DFT results

Ga2O3 in the amorphous phase, Ga atom (bonded to 5 O at 1.88 to 2.01 Å), melt-quench model no. 6, without defects / DFT-r2SCAN (remark: such values missed their lab check; a learned potential made the glass) / C_Q (e²qQ/h) of ⁷¹Ga 4.5 MHz / EFG asymmetry parameter η 0.24
a-GaZnO (Ga:Zn = 2:1), Ga atom (with a share of the trapped electrons; neighbours O at 1.85, 1.89 and 1.91 Å; nearest metal Ga at 2.44 Å; 1.5 Å from the defect) at an O vacancy (charge 0; the missing O was bonded to 2 Ga and 1 Zn; nearest metals Ga at 1.2 Å, Ga at 1.5 Å, Zn at 2.7 Å, Ga at 3.5 Å and Zn at 3.6 Å) / DFT-r2SCAN (remark: such values missed their lab check; a learned potential made the glass; includes a lasting rearrangement of the glass) / C_Q (e²qQ/h) of ⁷¹Ga -21.6 MHz / EFG asymmetry parameter η 0.36
amorphous In-Ga-Zn-O (In:Ga:Zn = 1:4:1), Ga atom (bonded to 4 O; 3.16 Å from the defect) at an O vacancy holding two H (charge +2; as one H on metal and a hydroxyl; the missing O was bonded to 1 In, 1 Ga and 2 Zn; nearest metals Zn at 1.9 Å, Zn at 2.0 Å, Ga at 2.2 Å, In at 2.4 Å and Ga at 3.5 Å) / DFT-r2SCAN (remark: such values missed their lab check; a learned potential made the glass; the structure isn't a minimum in HSE06) / C_Q (e²qQ/h) of ⁷¹Ga 12.4 MHz / EFG asymmetry parameter η 0.34
a-GaZnO (Ga:Zn = 5:1), Ga atom (bonded to 5 O at 1.87 to 2.12 Å), melt-quench model no. 5, without defects / DFT-r2SCAN (remark: such values missed their lab check; a learned potential made the glass) / C_Q (e²qQ/h) of ⁷¹Ga -14.2 MHz / EFG asymmetry parameter η 0.84
amorphous In-Ga-Zn-O (In:Ga:Zn = 4:1:1), Ga atom (bonded to 4 O at 1.79 to 1.89 Å), melt-quench model no. 6, without defects / DFT-r2SCAN (remark: such values missed their lab check; a learned potential made the glass) / C_Q (e²qQ/h) of ⁷¹Ga 21.4 MHz / EFG asymmetry parameter η 0.75
amorphous Ga-Zn oxide (Ga:Zn = 1:1), Ga atom (bonded to 4 O; 3.86 Å from the defect) at interstitial H (charge -1; as H on metal; nearest metals Zn at 1.6 Å, Zn at 1.6 Å, Ga at 2.7 Å, Ga at 3.0 Å and Ga at 3.4 Å) / HSE06 on r²SCAN geometries (remark: such values missed their lab check; a learned potential made the glass; usually not the lowest form at this charge; includes a lasting rearrangement of the glass) / C_Q (e²qQ/h) of ⁷¹Ga 8.4 MHz
amorphous In-Ga oxide (In:Ga = 2:1), Ga atom (bonded to 4 O at 1.83 to 1.93 Å), defect-free, quenched sample 4 / HSE06 on r²SCAN geometries (remark: such values missed their lab check; a learned potential made the glass) / C_Q (e²qQ/h) of ⁷¹Ga 23.9 MHz
a-InGaO (In:Ga = 1:5), Ga atom (bonded to 4 O at 1.85 to 1.93 Å), melt-quench model no. 5, without defects / HSE06 on r²SCAN geometries (remark: such values missed their lab check; a learned potential made the glass) / C_Q (e²qQ/h) of ⁷¹Ga 38.5 MHz
a-InGaO (In:Ga = 1:2), Ga atom (bonded to 6 O at 1.91 to 2.29 Å), melt-quench model no. 3, without defects / DFT-r2SCAN (remark: such values missed their lab check; a learned potential made the glass) / C_Q (e²qQ/h) of ⁷¹Ga -7.8 MHz / EFG asymmetry parameter η 0.49
a-GaZnO (Ga:Zn = 1:2), Ga atom (bonded to 4 O; 2.57 Å from the defect) at an O vacancy holding two H (charge +2; as one H on metal and a hydroxyl; the missing O was bonded to 1 Ga and 3 Zn; nearest metals Ga at 1.7 Å, Zn at 2.3 Å, Zn at 2.8 Å, Zn at 3.0 Å and Zn at 3.4 Å) / LAK on r²SCAN geometries (remark: such values missed their lab check; a learned potential made the glass) / C_Q (e²qQ/h) of ⁷¹Ga 31.8 MHz
amorphous In-Ga-Zn-O (In:Ga:Zn = 3:1:2), Ga atom (bonded to 5 O; 2.95 Å from the defect) at interstitial H (charge +1; as a hydroxyl; nearest metals Zn at 2.5 Å, In at 2.5 Å, In at 2.8 Å, In at 2.9 Å and Ga at 2.9 Å) / HSE06 on r²SCAN geometries (remark: such values missed their lab check; a learned potential made the glass) / C_Q (e²qQ/h) of ⁷¹Ga -8.5 MHz
amorphous In-Ga-Zn-O (In:Ga:Zn = 1:2:1), Ga atom (bonded to 4 O; 3.64 Å from the defect) at an O vacancy (charge +2; the missing O was bonded to 1 In and 2 Ga; nearest metals Ga at 2.1 Å, Ga at 2.3 Å, In at 3.2 Å, In at 3.4 Å and Ga at 3.5 Å) / HSE06 on r²SCAN geometries (remark: such values missed their lab check; a learned potential made the glass; the structure isn't a minimum in HSE06; includes a lasting rearrangement of the glass; the sign means little, as η is near 1) / C_Q (e²qQ/h) of ⁷¹Ga 16.9 MHz
amorphous In-Ga-Zn-O (In:Ga:Zn = 2:3:1), Ga atom (bonded to 5 O; 3.84 Å from the defect) at interstitial H (charge +1; as a hydroxyl; nearest metals Ga at 2.4 Å, Ga at 2.7 Å, Ga at 2.7 Å, Ga at 3.4 Å and In at 3.5 Å) / DFT-r2SCAN (remark: such values missed their lab check; a learned potential made the glass) / C_Q (e²qQ/h) of ⁷¹Ga -35.6 MHz / EFG asymmetry parameter η 0.38
amorphous In-Ga-Zn oxide (In:Ga:Zn = 1:1:2), Ga atom (bonded to 4 O; 3.00 Å from the defect) at an O vacancy (charge 0; the missing O was bonded to 2 In, 1 Ga and 1 Zn; nearest metals Ga at 1.6 Å, In at 1.9 Å, Zn at 2.3 Å, In at 2.7 Å and Ga at 3.0 Å) / DFT-r2SCAN (remark: such values missed their lab check; a learned potential made the glass; includes a lasting rearrangement of the glass) / C_Q (e²qQ/h) of ⁷¹Ga 9.9 MHz / EFG asymmetry parameter η 0.89
a-InGaO (In:Ga = 1:1), Ga atom (bonded to 5 O; to 4 O without the defect; 2.47 Å from the defect) at interstitial H (charge -1; as a hydroxyl; nearest metals In at 2.4 Å, Ga at 2.4 Å, Ga at 2.5 Å, Ga at 2.8 Å and Ga at 3.1 Å) / LAK on r²SCAN geometries (remark: such values missed their lab check; a learned potential made the glass; it may ionize in a larger cell; metals trap two of the electrons, and in HSE06 such forms are almost never as stable as charge +1) / C_Q (e²qQ/h) of ⁷¹Ga -13.2 MHz
amorphous In-Ga-Zn-O (In:Ga:Zn = 2:1:3), Ga atom (neighbours O at 1.86, 1.89, 1.89 and 1.93 Å; H at 1.82 Å; nearest metal Zn at 2.87 Å; 1.82 Å from the defect) at an O vacancy with two H 3.6 and 3.9 Å away (charge +2; as one H on metal and a hydroxyl; the missing O was bonded to 1 In and 3 Zn; the metals nearest to the vacant site are Zn at 1.7 Å, Zn at 2.2 Å, Zn at 2.2 Å, In at 2.5 Å and Zn at 3.0 Å) / LAK on r²SCAN geometries (remark: such values missed their lab check; a learned potential made the glass) / C_Q (e²qQ/h) of ⁷¹Ga -9.6 MHz / EFG asymmetry parameter η 0.44
a-InGaZnO4 (cooling rate 3 K/ps), Ga atom (bonded to 5 O; 3.30 Å from the defect) at interstitial H (charge +1; as a hydroxyl; nearest metals Ga at 2.4 Å, Zn at 2.5 Å, In at 2.9 Å, Zn at 3.0 Å and Ga at 3.3 Å) / LAK on r²SCAN geometries (remark: such values missed their lab check; a learned potential made the glass) / C_Q (e²qQ/h) of ⁷¹Ga 17.6 MHz
amorphous In-Ga-Zn-O (In:Ga:Zn = 1:3:6), Ga atom (bonded to 4 O; to 5 O without the defect; 3.22 Å from the defect) at an O vacancy holding two H (charge +2; as one H on metal and a hydroxyl; the missing O was bonded to 1 Ga and 3 Zn; nearest metals Ga at 1.6 Å, Zn at 2.1 Å, Zn at 2.1 Å, Zn at 2.6 Å and In at 3.4 Å) / DFT-r2SCAN (remark: such values missed their lab check; a learned potential made the glass) / C_Q (e²qQ/h) of ⁷¹Ga 25.9 MHz / EFG asymmetry parameter η 0.70
amorphous In-Ga-Zn-O (In:Ga:Zn = 5:1:6), Ga atom (bonded to 4 O at 1.82 to 1.89 Å), melt-quench model no. 7, without defects / DFT-r2SCAN (remark: such values missed their lab check; a learned potential made the glass; the sign means little, as η is near 1) / C_Q (e²qQ/h) of ⁷¹Ga -13.9 MHz / EFG asymmetry parameter η 0.99
amorphous In-Ga-Zn-O (In:Ga:Zn = 3:2:1), Ga atom (bonded to 4 O; 3.08 Å from the defect) at interstitial H (charge +1; as a hydroxyl; nearest metals Ga at 2.4 Å, Zn at 2.5 Å, Ga at 2.8 Å, Zn at 2.9 Å and Ga at 3.1 Å) / HSE06 on r²SCAN geometries (remark: such values missed their lab check; a learned potential made the glass) / C_Q (e²qQ/h) of ⁷¹Ga -18.9 MHz
amorphous In-Ga-Zn oxide (In:Ga:Zn = 1:3:2), Ga atom (bonded to 4 O; 3.67 Å from the defect) at an O vacancy holding one H (charge +1; as H on metal; the missing O was bonded to 2 Ga and 2 Zn; nearest metals Zn at 1.7 Å, Ga at 1.9 Å, Ga at 2.3 Å, Zn at 2.4 Å and Ga at 3.4 Å) / LAK on r²SCAN geometries (remark: such values missed their lab check; a learned potential made the glass) / C_Q (e²qQ/h) of ⁷¹Ga -14.7 MHz